Relaxed structures from a DFT study of Ir on Si's site at the Lomer edge dislocation in Si (Fd-3m)

They can include metastable forms and reference structures, such as a clean host or a free molecule. Learned potentials proposed many of the starting structures, and made any amorphous part.

The defect in the dipole's cell (IrSi559, net moment 1 μB), relaxed in r2SCAN:
560
Lattice="19.118 -19.3038 -1.9265 19.1181 19.3038 1.9234 0 0 15.3992" pbc="T T T"
Si 19.468 -6.176 -0.079
Si 19.198 -17.251 -0.002
Si 21.216 -15.869 -0.002
Si 17.39 -15.843 -0.002
Si 23.484 -11.753 0.003
Si 15.91 -11.664 -0.012
Si 19.635 -11.746 -0.003
Si 12.135 -11.551 -0.003
Si 21.567 -10.374 0.003
Si 25.451 -10.373 -0.003
Si 10.2 -10.29 -0.001
Si 14.061 -10.286 -0.004
Si 17.811 -10.298 -0.014
Si 8.273 -6.473 -0.001
Si 12.116 -6.469 -0.001
Si 15.826 -6.298 0.001
Si 23.386 -6.177 -0.013
Si 27.345 -6.036 -0.005
Si 31.272 -6.034 -0.003
Si 10.193 -5.238 -0.001
Si 6.49 -5.024 -0.001
Si 13.895 -5.017 0
Si 17.55 -4.773 0.009
Si 21.38 -4.823 -0.029
Si 25.277 -4.745 -0.007
Si 33.335 -4.739 -0.003
Si 29.308 -4.572 -0.004
Si 9.001 -1.246 -0.001
Si 11.383 -1.242 0
Si 5.41 -0.767 0
Si 14.966 -0.753 0.002
Si 1.539 -0.711 -0.001
Si 18.845 -0.704 -0.001
Si 22.719 -0.665 -0.002
Si 35.902 -0.667 -0.003
Si 26.664 -0.543 -0.003
Si 31.96 -0.543 -0.003
Si 18.848 -18.594 1.923
Si 17.58 -14.486 1.922
Si 21.396 -14.499 1.923
Si 19.532 -13.11 1.923
Si 23.401 -13.147 1.929
Si 15.837 -12.981 1.917
Si 10.196 -9.01 1.924
Si 14.054 -9.005 1.923
Si 17.785 -8.98 1.919
Si 21.546 -8.954 1.906
Si 25.446 -8.934 1.92
Si 29.31 -8.925 1.922
Si 8.263 -7.747 1.924
Si 12.128 -7.745 1.923
Si 15.896 -7.617 1.921
Si 19.623 -7.557 1.876
Si 23.465 -7.57 1.917
Si 27.372 -7.483 1.921
Si 10.193 -3.992 1.924
Si 6.582 -3.723 1.924
Si 13.803 -3.716 1.925
Si 21.197 -3.45 1.914
Si 17.366 -3.434 1.939
Si 25.156 -3.346 1.918
Si 33.461 -3.341 1.922
Si 29.309 -3.11 1.921
Si 8.503 -2.479 1.924
Si 11.879 -2.475 1.925
Si 4.985 -2.1 1.925
Si 15.385 -2.079 1.933
Si 19.191 -2.051 1.922
Si 23.043 -2.032 1.913
Si 35.567 -2.02 1.922
Si 27.052 -1.896 1.921
Si 31.565 -1.893 1.922
Si 7.939 1.893 1.925
Si 12.444 1.899 1.926
Si 3.938 2.019 1.925
Si 16.448 2.025 1.925
Si 20.307 2.056 1.924
Si 24.104 2.099 1.924
Si 34.521 2.1 1.921
Si 27.626 2.48 1.922
Si 31.004 2.482 1.923
Si 10.192 3.112 1.925
Si 6.045 3.339 1.925
Si 14.341 3.345 1.925
Si 18.29 3.439 1.925
Si 22.118 3.461 1.924
Si 25.702 3.722 1.924
Si 32.927 3.727 1.922
Si 29.315 3.995 1.922
Si 8.259 7.482 1.924
Si 12.131 7.484 1.924
Si 16.037 7.571 1.924
Si 19.881 7.563 1.924
Si 23.615 7.623 1.923
Si 27.385 7.748 1.923
Si 10.195 8.927 1.924
Si 14.057 8.935 1.924
Si 17.956 8.957 1.924
Si 21.725 8.984 1.923
Si 25.46 9.01 1.923
Si 23.68 12.993 1.923
Si 16.109 13.137 1.924
Si 19.975 13.109 1.923
Si 18.111 14.497 1.923
Si 21.927 14.487 1.923
Si 19.197 -17.249 3.848
Si 21.215 -15.868 3.848
Si 17.389 -15.841 3.848
Si 15.897 -11.675 3.847
Si 19.628 -11.738 3.845
Si 23.466 -11.731 3.844
Si 12.129 -11.553 3.848
Si 25.446 -10.368 3.846
Si 10.196 -10.291 3.849
Si 14.053 -10.289 3.848
Si 17.786 -10.314 3.846
Si 21.547 -10.339 3.839
Si 8.274 -6.473 3.849
Si 12.116 -6.471 3.849
Si 15.825 -6.307 3.848
Si 19.525 -6.193 3.831
Si 23.393 -6.169 3.843
Si 27.347 -6.035 3.846
Si 31.272 -6.034 3.847
Si 10.194 -5.238 3.849
Si 6.49 -5.024 3.849
Si 13.898 -5.02 3.849
Si 17.575 -4.81 3.847
Si 21.39 -4.81 3.844
Si 25.284 -4.74 3.845
Si 33.335 -4.739 3.847
Si 29.31 -4.571 3.847
Si 9.001 -1.246 3.849
Si 5.41 -0.767 3.85
Si 1.539 -0.711 3.85
Si 18.844 -0.708 3.849
Si 22.712 -0.677 3.844
Si 35.902 -0.667 3.847
Si 26.663 -0.545 3.846
Si 31.96 -0.543 3.847
Si 7.545 0.543 3.85
Si 3.603 0.666 3.85
Si 16.779 0.671 3.85
Si 20.654 0.711 3.848
Si 24.524 0.758 3.845
Si 34.095 0.767 3.846
Si 28.122 1.245 3.846
Si 30.504 1.247 3.847
Si 10.193 4.574 3.849
Si 14.217 4.742 3.85
Si 18.112 4.809 3.849
Si 21.93 4.817 3.849
Si 25.61 5.022 3.849
Si 33.025 5.033 3.843
Si 29.317 5.242 3.847
Si 8.232 6.035 3.849
Si 12.155 6.037 3.849
Si 16.11 6.169 3.849
Si 19.977 6.196 3.849
Si 23.683 6.31 3.848
Si 27.394 6.472 3.848
Si 31.239 6.478 3.845
Si 17.955 10.348 3.849
Si 21.724 10.32 3.848
Si 25.458 10.294 3.848
Si 14.056 10.371 3.849
Si 16.037 11.735 3.849
Si 19.879 11.741 3.848
Si 23.613 11.681 3.848
Si 12.129 11.822 3.849
Si 22.116 15.843 3.848
Si 18.29 15.868 3.848
Si 20.307 17.25 3.848
Si 11.382 -1.242 3.85
Si 14.964 -0.753 3.856
Si 12.833 0.552 3.853
Si 6.174 4.733 3.853
Si 18.847 -18.593 5.773
Si 17.58 -14.484 5.772
Si 21.394 -14.495 5.772
Si 19.531 -13.104 5.772
Si 23.393 -13.133 5.771
Si 15.829 -12.989 5.773
Si 10.196 -9.011 5.774
Si 14.052 -9.007 5.774
Si 17.783 -8.982 5.773
Si 21.547 -8.954 5.771
Si 25.446 -8.933 5.771
Si 29.31 -8.925 5.772
Si 8.263 -7.747 5.774
Si 12.127 -7.745 5.774
Si 15.895 -7.619 5.774
Si 19.623 -7.559 5.774
Si 23.466 -7.568 5.771
Si 27.372 -7.482 5.772
Si 10.194 -3.993 5.774
Si 6.582 -3.724 5.774
Si 13.804 -3.72 5.774
Si 17.386 -3.458 5.775
Si 21.206 -3.441 5.773
Si 25.159 -3.343 5.772
Si 33.461 -3.341 5.772
Si 29.31 -3.109 5.772
Si 8.504 -2.481 5.774
Si 11.881 -2.477 5.774
Si 4.985 -2.1 5.774
Si 15.398 -2.094 5.774
Si 19.194 -2.052 5.773
Si 23.05 -2.026 5.773
Si 35.567 -2.02 5.772
Si 27.054 -1.895 5.772
Si 31.566 -1.893 5.772
Si 7.939 1.892 5.776
Si 12.441 1.902 5.775
Si 3.937 2.02 5.775
Si 16.448 2.024 5.774
Si 20.307 2.054 5.774
Si 24.1 2.09 5.773
Si 34.52 2.102 5.771
Si 27.626 2.479 5.772
Si 31.004 2.483 5.771
Si 10.19 3.114 5.775
Si 6.045 3.338 5.777
Si 14.341 3.345 5.774
Si 18.29 3.439 5.774
Si 22.118 3.459 5.774
Si 25.699 3.715 5.773
Si 32.927 3.729 5.769
Si 29.313 3.996 5.771
Si 8.255 7.485 5.773
Si 12.129 7.485 5.774
Si 16.036 7.571 5.774
Si 19.88 7.564 5.773
Si 23.614 7.623 5.773
Si 27.382 7.748 5.773
Si 10.192 8.928 5.773
Si 14.056 8.936 5.774
Si 17.955 8.957 5.774
Si 21.724 8.985 5.773
Si 25.458 9.01 5.773
Si 23.68 12.993 5.773
Si 16.109 13.137 5.774
Si 19.975 13.109 5.773
Si 18.111 14.497 5.773
Si 21.927 14.487 5.773
Si 19.197 -17.25 7.697
Si 21.215 -15.869 7.695
Si 17.389 -15.841 7.696
Si 15.897 -11.676 7.699
Si 19.629 -11.738 7.699
Si 23.467 -11.732 7.697
Si 12.129 -11.553 7.699
Si 25.447 -10.368 7.697
Si 10.195 -10.291 7.699
Si 14.052 -10.29 7.699
Si 17.786 -10.314 7.7
Si 21.548 -10.341 7.7
Si 8.274 -6.473 7.699
Si 12.116 -6.471 7.699
Si 15.826 -6.308 7.7
Si 19.526 -6.194 7.718
Si 23.393 -6.169 7.699
Si 27.347 -6.035 7.697
Si 31.273 -6.034 7.697
Si 10.194 -5.238 7.699
Si 6.49 -5.025 7.699
Si 13.898 -5.02 7.699
Si 17.576 -4.811 7.703
Si 21.39 -4.811 7.702
Si 25.284 -4.74 7.698
Si 33.335 -4.739 7.697
Si 29.31 -4.571 7.697
Si 9.002 -1.248 7.698
Si 11.382 -1.243 7.699
Si 5.41 -0.768 7.699
Si 14.967 -0.756 7.694
Si 1.538 -0.71 7.699
Si 18.844 -0.709 7.699
Si 22.713 -0.677 7.702
Si 35.901 -0.666 7.696
Si 26.664 -0.544 7.698
Si 31.96 -0.542 7.697
Si 7.546 0.54 7.698
Si 12.835 0.551 7.696
Si 3.603 0.665 7.699
Si 16.78 0.67 7.698
Si 20.654 0.71 7.699
Si 24.524 0.758 7.702
Si 34.094 0.768 7.696
Si 28.123 1.246 7.698
Si 30.507 1.25 7.698
Si 10.191 4.575 7.699
Si 6.168 4.742 7.698
Si 14.216 4.742 7.699
Si 18.111 4.809 7.698
Si 21.929 4.817 7.698
Si 25.609 5.021 7.696
Si 33.019 5.028 7.697
Si 29.315 5.241 7.697
Si 8.229 6.037 7.698
Si 12.154 6.037 7.699
Si 16.109 6.169 7.699
Si 19.976 6.196 7.698
Si 23.682 6.31 7.697
Si 27.392 6.471 7.696
Si 31.235 6.476 7.697
Si 17.955 10.348 7.699
Si 21.724 10.32 7.698
Si 25.457 10.294 7.698
Si 14.056 10.371 7.699
Si 16.036 11.735 7.699
Si 19.878 11.741 7.698
Si 23.613 11.681 7.698
Si 12.129 11.822 7.699
Si 22.116 15.843 7.698
Si 18.29 15.868 7.698
Si 20.307 17.25 7.698
Si 18.848 -18.594 9.622
Si 17.58 -14.486 9.622
Si 21.397 -14.5 9.62
Si 19.532 -13.111 9.62
Si 23.403 -13.15 9.611
Si 15.837 -12.981 9.629
Si 10.197 -9.011 9.624
Si 14.054 -9.005 9.624
Si 17.786 -8.981 9.628
Si 21.549 -8.957 9.634
Si 25.447 -8.934 9.623
Si 29.311 -8.926 9.622
Si 8.264 -7.747 9.624
Si 12.128 -7.745 9.624
Si 15.897 -7.617 9.627
Si 23.466 -7.571 9.625
Si 27.373 -7.483 9.622
Si 10.194 -3.993 9.624
Si 6.582 -3.724 9.624
Si 13.803 -3.717 9.623
Si 21.197 -3.452 9.633
Si 17.372 -3.441 9.616
Si 25.157 -3.345 9.625
Si 33.461 -3.341 9.622
Si 29.309 -3.11 9.622
Si 8.504 -2.48 9.624
Si 11.88 -2.476 9.623
Si 4.985 -2.1 9.624
Si 15.389 -2.083 9.618
Si 19.192 -2.052 9.626
Si 23.044 -2.033 9.633
Si 35.567 -2.02 9.621
Si 27.053 -1.895 9.623
Si 31.565 -1.893 9.622
Si 7.94 1.892 9.621
Si 12.445 1.899 9.622
Si 3.938 2.019 9.622
Si 16.448 2.025 9.623
Si 20.307 2.056 9.623
Si 24.104 2.099 9.622
Si 34.52 2.102 9.621
Si 27.626 2.481 9.622
Si 31.005 2.484 9.624
Si 10.192 3.112 9.622
Si 6.046 3.337 9.618
Si 14.341 3.345 9.623
Si 18.29 3.439 9.623
Si 22.118 3.461 9.623
Si 25.702 3.722 9.622
Si 32.928 3.73 9.624
Si 29.315 3.997 9.623
Si 8.256 7.485 9.623
Si 12.129 7.485 9.623
Si 16.036 7.571 9.624
Si 19.88 7.563 9.623
Si 23.614 7.623 9.622
Si 27.381 7.747 9.622
Si 10.192 8.928 9.623
Si 14.056 8.936 9.624
Si 17.955 8.957 9.624
Si 21.724 8.984 9.623
Si 25.458 9.01 9.623
Si 23.68 12.993 9.623
Si 16.109 13.137 9.624
Si 19.975 13.108 9.623
Si 18.111 14.497 9.623
Si 21.927 14.486 9.623
Si 19.626 -7.56 9.672
Si 19.198 -17.251 11.547
Si 21.216 -15.87 11.546
Si 17.39 -15.843 11.547
Si 23.489 -11.758 11.537
Si 19.635 -11.748 11.546
Si 21.572 -10.382 11.531
Si 25.452 -10.374 11.545
Si 8.274 -6.473 11.549
Si 12.117 -6.47 11.549
Si 15.828 -6.299 11.548
Si 27.346 -6.036 11.548
Si 31.273 -6.034 11.547
Si 10.194 -5.238 11.55
Si 6.49 -5.024 11.549
Si 13.896 -5.018 11.548
Si 17.561 -4.784 11.547
Si 25.28 -4.745 11.55
Si 33.335 -4.739 11.547
Si 29.309 -4.572 11.547
Si 9.001 -1.246 11.548
Si 11.382 -1.243 11.549
Si 5.41 -0.767 11.548
Si 14.966 -0.754 11.546
Si 1.539 -0.71 11.548
Si 18.845 -0.705 11.548
Si 22.719 -0.665 11.548
Si 35.902 -0.666 11.546
Si 26.664 -0.543 11.547
Si 31.96 -0.543 11.547
Si 7.545 0.543 11.547
Si 12.835 0.551 11.547
Si 3.603 0.666 11.548
Si 16.78 0.673 11.547
Si 20.655 0.713 11.548
Si 24.529 0.766 11.546
Si 34.096 0.768 11.546
Si 28.123 1.246 11.547
Si 30.505 1.248 11.547
Si 10.194 4.573 11.547
Si 6.176 4.731 11.542
Si 14.218 4.742 11.548
Si 18.112 4.809 11.548
Si 21.929 4.817 11.548
Si 25.611 5.023 11.547
Si 29.318 5.243 11.548
Si 8.233 6.034 11.546
Si 12.155 6.037 11.548
Si 16.11 6.169 11.548
Si 19.977 6.196 11.548
Si 23.683 6.311 11.548
Si 27.394 6.473 11.548
Si 31.239 6.478 11.549
Si 17.955 10.348 11.549
Si 21.724 10.32 11.548
Si 25.458 10.294 11.548
Si 14.057 10.371 11.548
Si 16.037 11.735 11.549
Si 19.879 11.741 11.548
Si 23.614 11.68 11.548
Si 12.13 11.822 11.548
Si 22.116 15.843 11.548
Si 18.29 15.868 11.548
Si 20.307 17.25 11.547
Si 15.91 -11.665 11.558
Si 12.136 -11.55 11.551
Si 10.2 -10.29 11.55
Si 14.062 -10.286 11.551
Si 17.811 -10.3 11.56
Si 19.483 -6.194 11.637
Si 23.389 -6.176 11.555
Si 21.383 -4.825 11.576
Si 33.025 5.033 11.55
Si 18.848 -18.594 13.472
Si 17.581 -14.488 13.472
Si 21.397 -14.501 13.472
Si 19.533 -13.112 13.471
Si 23.401 -13.145 13.471
Si 15.834 -12.988 13.473
Si 10.207 -9.008 13.474
Si 14.08 -8.999 13.474
Si 21.556 -9.021 13.46
Si 17.873 -8.912 13.472
Si 25.45 -8.942 13.471
Si 29.312 -8.927 13.471
Si 8.27 -7.747 13.474
Si 12.144 -7.743 13.474
Si 15.931 -7.601 13.474
Ir 19.717 -7.565 13.485
Si 23.455 -7.587 13.469
Si 27.374 -7.485 13.471
Si 10.193 -3.992 13.474
Si 6.582 -3.723 13.474
Si 13.803 -3.718 13.473
Si 17.369 -3.436 13.473
Si 21.211 -3.423 13.473
Si 25.158 -3.342 13.471
Si 33.461 -3.341 13.472
Si 29.31 -3.11 13.472
Si 8.503 -2.478 13.473
Si 11.88 -2.476 13.474
Si 4.985 -2.099 13.474
Si 15.386 -2.081 13.473
Si 19.19 -2.046 13.473
Si 23.054 -2.015 13.473
Si 35.567 -2.02 13.471
Si 27.054 -1.894 13.472
Si 31.566 -1.893 13.472
Si 7.939 1.893 13.473
Si 12.444 1.9 13.474
Si 3.938 2.019 13.473
Si 16.448 2.025 13.473
Si 20.307 2.057 13.473
Si 24.104 2.098 13.473
Si 34.521 2.1 13.471
Si 27.626 2.48 13.472
Si 31.004 2.482 13.472
Si 10.192 3.112 13.473
Si 6.045 3.339 13.471
Si 14.341 3.345 13.474
Si 18.29 3.439 13.473
Si 22.118 3.461 13.473
Si 25.702 3.721 13.473
Si 32.927 3.727 13.472
Si 29.314 3.995 13.472
Si 8.261 7.481 13.472
Si 12.132 7.484 13.473
Si 16.038 7.571 13.474
Si 19.88 7.563 13.473
Si 23.616 7.623 13.473
Si 27.385 7.749 13.473
Si 10.195 8.927 13.473
Si 14.058 8.935 13.473
Si 17.956 8.957 13.474
Si 21.726 8.984 13.473
Si 25.46 9.01 13.473
Si 23.681 12.993 13.473
Si 16.11 13.137 13.473
Si 19.975 13.108 13.473
Si 18.111 14.497 13.473
Si 21.928 14.487 13.473
Si 7.545 0.543 15.398
Si 12.835 0.551 15.399
Si 3.603 0.666 15.399
Si 16.78 0.673 15.399
Si 20.655 0.714 15.398
Si 24.529 0.766 15.399
Si 34.096 0.767 15.396
Si 28.123 1.246 15.397
Si 30.506 1.248 15.397
Si 10.193 4.573 15.398
Si 6.173 4.734 15.398
Si 14.217 4.742 15.399
Si 18.112 4.809 15.399
Si 21.929 4.817 15.398
Si 25.61 5.023 15.398
Si 33.022 5.029 15.397
Si 29.317 5.242 15.397
Si 8.232 6.035 15.398
Si 12.156 6.036 15.398
Si 16.11 6.169 15.399
Si 19.977 6.196 15.398
Si 23.682 6.31 15.398
Si 27.394 6.473 15.398
Si 31.238 6.477 15.397
Si 17.956 10.348 15.398
Si 21.726 10.32 15.398
Si 25.462 10.294 15.398
Si 14.058 10.37 15.398
Si 16.038 11.734 15.398
Si 19.88 11.741 15.398
Si 23.617 11.68 15.397
Si 12.13 11.821 15.398
Si 22.116 15.843 15.398
Si 18.29 15.868 15.398
Si 20.307 17.25 15.397
